bare C54-phase TiSi2(001), Ge atom (bonded to 4 H, and to 2 Si and 2 Ti of the surface) of intact adsorbed GeH4, surface coverage 0.64 nm⁻² by PBEsol ΔSCF on r2SCAN+rVV10 geometries (remark: not checked against measurements; the thin slab distorts; the surface is metastable, as it has a lower form; partly dissociated, with a bond stretched by over 18%; a 3p hole stands in for the 3d one; at best metastable, as a reacted form is lower) → Ge 3d5/2 binding energy shift relative to Ge bonded to 4 H in gas-phase GeH4, with the work function of the adsorbate-free surface added -3.10 eV
Si(100)-(2×1):H with H–Si–Si–H dimers, Ge atom (in Cl3Ge; bonded to 3 Cl, and to Si of the surface) of reacted GeCl4 (split into Cl3Ge (on Si) and Cl (on Si)), surface coverage 0.85 nm⁻² by HSE06 ΔSCF on r2SCAN+rVV10 geometries (remark: not checked against measurements; a 3p hole stands in for the 3d one; other products may be lower) → Ge 3d5/2 XPS peak shift in binding energy, referenced to Ge with 4 bonded Cl neighbours in GeCl4 vapour -3.39 eV
bare NiSi(010), in the setting Pnma, whose b is the shortest axis, Ge atom (in GeH3; bonded to 3 H, and to Si and 2 Ni of the surface) of reacted GeH4 (split into GeH3 (on Ni and Si) and H (on Si)), coverage 0.89 per nm² by PBEsol ΔSCF on r2SCAN+rVV10 geometries (remark: not checked against measurements; the thin slab distorts; the surface is metastable, as it has a lower form; a 3p hole stands in for the 3d one; other products may be lower) → Ge 3d5/2 binding energy shift relative to Ge bonded to 4 H in gas-phase GeH4, with the work function of the adsorbate-free surface added -2.31 eV
(0001) face of beta-Si3N4 bearing 6.0 NH2 and 6.0 NH species per square nanometre, Ge atom (bonded to 4 Cl, and to N of the surface) of intact adsorbed GeCl4, surface coverage 0.67 nm⁻² by PBEsol ΔSCF on r2SCAN+rVV10 geometries (remark: not checked against measurements; a 3p hole stands in for the 3d one; a bond of the surface opens) → Ge 3d5/2 XPS peak shift in binding energy, referenced to Ge with 4 bonded Cl neighbours in GeCl4 vapour -3.98 eV
0.25 ML O(fcc)/Ir(111)-(2×2), Ge atom (in ClGe; bonded to Cl, and to 3 Ir of the surface) of reacted GeCl4 (split into ClGe (on Ir) and 3 × Cl (on Ir)), surface coverage 0.98 nm⁻² by r2SCAN ΔSCF on r2SCAN+rVV10 geometries (remark: not checked against measurements; a 3p hole stands in for the 3d one; other products may be lower) → Ge 3d5/2 binding energy shift relative to Ge bonded to 4 Cl in gas-phase GeCl4, with the work function of the adsorbate-free surface added -4.18 eV, germanium 3d5/2 chemical shift (initial-state part, relative to germanium bonded to 4 Cl in GeCl4 vapour, after adding the work function of the surface without adsorbates) -1.00 eV, core-hole relaxation component of the germanium 3d5/2 binding energy shift relative to Ge bonded to 4 Cl in an isolated GeCl4 molecule, vacuum-aligned by adding the work function of the adsorbate-free slab -3.18 eV
clean NiAl(110) surface, Ge atom (in Cl3Ge; bonded to 3 Cl, and to Ni of the surface) of reacted GeCl4 (split into Cl3Ge (on Al and Ni) and Cl (on Al and Ni)), surface coverage 1.08 nm⁻² by RPBE ΔSCF on r2SCAN+rVV10 geometries (remark: not checked against measurements; a 3p hole stands in for the 3d one; other products may be lower) → Ge 3d5/2 binding energy shift relative to Ge bonded to 4 Cl in gas-phase GeCl4, with the work function of the adsorbate-free surface added -4.07 eV